DFT results

Q: What does r2SCAN ΔSCF on r2SCAN+rVV10 geometries give for a C atom (bonded to 2 N, and to Si of the surface) of intact adsorbed 1,3-dimethylimidazol-2-ylidene on dried amorphous SiO2 substrate with exposed, strained silicon sites and 1.4 × 10¹⁴ free OH groups per cm² (coverage 0.69 per nm²) (remark: not checked against measurements; one small patch, and a learned potential made the glass; the surface is metastable, as it has a lower form)?
A: The core-level C 1s binding-energy shift (relative to C bonded to 2 N in gaseous IMe) is 2.32 eV, the initial-state part of the C 1s shift (relative to C bonded to 2 N in gaseous IMe) is 3.13 eV and the final-state (screening) part of the C 1s shift (relative to C bonded to 2 N in gaseous IMe) is -0.81 eV.

Q: What does HSE06 ΔSCF on r2SCAN+rVV10 geometries give for a C atom (in CHO2; bonded to H and 2 O) of reacted HCOOH (split into CHO2 (on Hf) and H (on O)) on bare monoclinic HfO2(-111) (coverage 0.76 per nm²) (remark: not checked against measurements; other products may be lower; less sure, as electrons probably drifted into a level that the hole pulls down)?
A: The shift in carbon 1s binding energy from that of carbon bonded to H and 2 O in HCOOH vapour is -1.43 eV.